Within r2SCAN ΔSCF on r2SCAN+rVV10 geometries, a surface Zn atom (bonded to 3 O, and to O of the adsorbate; 1.3 Å below the adsorbate-free surface's top heavy atom) beside the adsorbed product of the step O-H* + Sn(OMe)4 → O-Sn(OMe)3* + MeOH on hydroxyl-terminated wurtzite ZnO(0001) with bridging OH at a surface density of 5.6 nm⁻² (coverage 0.92 per nm²) (remark: its lab check passed, but had no case like this; the slab has an unscreened polarization field; the product may have lower forms) is found to have a final-state contribution to the Zn 2p3/2 core-level shift relative to the substrate peak of 0.18 eV.

Rh(CH2CHCH2)(CO)2* → Rh(CH2CHCH)(CO)2* + H* on Rh-precovered Al/Rh-terminated RhAl(110) (15.8 Rh/nm²) (1.01 nm² cell) was studied in harmonic transition-state theory on RPBE//rev-vdW-DF2 (remark: may be too fast, as any rise to the separated fragments isn't counted), where its log₁₀ of the surface reaction probability per collision from the gas phase at 300 °C equals 0.0.

Within HSE06-D3(BJ)//r2SCAN+rVV10, the reaction O-Zr(NEtMe)(OH)2* + H2O → O-Zr(OH)3* + HNEtMe (co-reactant's ligand exchange; following O-H* + Zr(NEtMe)4 → O-Zr(NEtMe)3* + HNEtMe and then O-Zr(NEtMe)3* + H2O → O-Zr(NEtMe)2(OH)* + HNEtMe and then O-Zr(NEtMe)2(OH)* + H2O → O-Zr(NEtMe)(OH)2* + HNEtMe; the grafted Zr is bonded to one O and one OH of the surface) on α-cristobalite SiO2(101) surface with 4.9 single silanol groups/nm² (1.63 nm² cell) (remark: r2SCAN+rVV10 missed its lab check on barriers) is found to have an activation energy from the adsorbed state of 0.15 eV, a ΔE‡ relative to separated reactants of -0.45 eV, an activation barrier for the reverse reaction, starting from the adsorbed products of 1.04 eV and an overall energy barrier including desorption (largest rise from any state to a subsequent one) of 1.00 eV.

Within r2SCAN on r2SCAN+rVV10 geometries, the (010) 180° DW in polar Pca21-phase Hf0.250Zr0.750O2 (with the tetragonal pattern reversed and the polar layers in register, which is locally Pbca, one random arrangement of 168 sites) (remark: not checked against measurements) is found to have a domain wall energy of -18 mJ/m² and a mean energy barrier for flat domain-wall motion by one step, with O remaining inside its cation tetrahedron of 540 mJ/m².

An F atom (bonded to Si of the surface; F-surface Si 1.64 Å) of reacted F2 (split into 2 × F (on Si)) on chlorine-terminated silicon (111) with one chlorine atom on each outermost silicon atom (coverage 0.87 per nm²) was studied in HSE06 ΔSCF on r2SCAN+rVV10 geometries (remark: other products may be lower), where its EB(F 1s) (adsorbate-free surface E_vac = 0, calibrated to one experimental line) equals 691.54 eV.

Within r2SCAN+rVV10, a Si dangling bond (Si₂Ge back-bonds) near the interface of HfO2/SiO2 with Si0.75Ge0.25(001) strained to the Si lattice (0.4 Å into the Si0.75Ge0.25 from interface 1, the upper (001) face of Si0.75Ge0.25 against SiO2, total charge 0, reaction: Si-H + HF → Si-F + H2) (remark: one path at one site in one model; not checked against measurements) is found to have an initial-state energy EIS referenced to the isolated neutral passivated dangling bond and HF(g) of -1.14 eV, an ETS − [E(neutral passivated site) + E(HF, gas)] of 1.07 eV, a final-state energy minus the summed energies of the separate neutral passivated site and gas-phase HF molecule of -1.39 eV and a ΔE_rxn (separated reactants → separated products) of -1.03 eV.

Within harmonic transition-state theory on optB88-vdW//rev-vdW-DF2, the reaction cyclo[C(CH2CH3)(SiI2)CHCHCHCH]* → (EtCp)* + SiI2* on Co/Si-terminated CoSi2(110) (remark: the same calculation in rev-vdW-DF2 missed its lab check on barriers; an adsorbate has partly split) is found to have a log10 of the reverse rate constant in s⁻¹ at 300 °C, per site at unit coverages of 6.9.

Within PBEsol at r2SCAN's lattice, Si on Zr's site next to interstitial F in monoclinic ZrO2 (P21/c) (charge -1, C1 symmetry, local vibrational mode: the 2nd highest of 4, mainly a stretch of O-Si) (remark: its lab check passed, but had no case like this) is found to have a ν_harm of 1013 1/cm.

the CsCl-type RuAl(110) / 4 atomic planes of rock-salt TiN(001) / CsCl-type RuAl(110) junction (listed from the bottom up, matched at 7:10:7 surface cells, strained by up to 0.9%, each crystal's close-packed rows turned from the last one's by 9° then 9°) was studied in PBEsol (remark: the same calculation in r2SCAN missed its lab check; an idealized interface; a lower structure may exist), where its work of adhesion between the lower RuAl and the TiN equals 2.25 J m-2.

A Zn atom (bonded to 5 O; to 4 O without the defect; 2.52 Å from the defect) at interstitial H (charge -1; as a hydroxyl; nearest metals Zn at 2.4 Å, Zn at 2.5 Å, In at 2.9 Å, Zn at 3.0 Å and In at 3.1 Å) in a-InZnO (In:Zn = 1:2) was studied in HSE06 on r2SCAN geometries (remark: such values missed their lab check; a learned potential made the glass; it may ionize in a larger cell; metals trap two of the electrons, and in HSE06 such forms are almost never as stable as charge +1; includes a lasting rearrangement of the glass), where its nuclear quadrupole coupling constant C_Q of ⁶⁷Zn equals 20.3 MHz.

A gold interstitial defect (Au_i) in Ga1 In1 O4 Zn1 (R3m) was studied in r2SCAN with HSE06 band edges + a hydrogenic model with r2SCAN's band mass (remark: a lower state may be missing; spin-orbit coupling matters here, and is left out; less sure for a partly filled d or f shell; the host's gap may be too narrow), where its ε(+/0) − Ev equals 3.00 eV and its Ec − ε(+/0) equals 0.03 eV.

HCHO adsorbed on Rh(111) precovered with 6.0 Cl per nm² (1.01 nm² cell) was studied in RPBE//rev-vdW-DF2 (remark: the same calculation in rev-vdW-DF2 missed its lab check on clean surfaces), where its adsorption energy (negative values indicate binding) equals 0.03 eV and its E_ads − E_ads(clean surface), positive if weaker equals 0.37 eV.